Simulation summary

Ni [Im-3m]; PBE; net spin moment: 0.56 μB per atom [lab value: Ni (bcc, Im-3m): saturation moment per atom = 0.52 μB (film under 3.5 nm thick on GaAs(001))]
Fe4Ni [Fmmm], -2% (001) biaxial strain; WC; net spin moment: 1.94 μB per atom [lab value: unstrained Fe0.8Ni0.2 (alloy): saturation moment per atom = 2.22 μB]
SbVS4 [P3m1], -2% (0001) biaxial strain; PBE+D3(BJ); net spin moment: 0.17 μB per atom
YBiCr2O6 [R3]; r2SCAN; net spin moment: 0.60 μB per atom
AgCrS2 [C2/m]; PBEsol; net spin moment: 0.00 μB per atom
Cu2ZnSnO4 [P-3m1], -0.8% (0001) biaxial strain; PBEsol (remark: doubtful); net spin moment: 0.07 μB per atom
rocksalt NdSe; LDA; net spin moment: 1.90 μB per atom
AuCr2FeO4 [C2/m]; PBE; net spin moment: 1.12 μB per atom